SCAN predicts that tetragonal LiFe2ZnAs2 [No. 99] (ε_[001] = +2%, uniaxial) has a calculated band gap of 0.00 eV.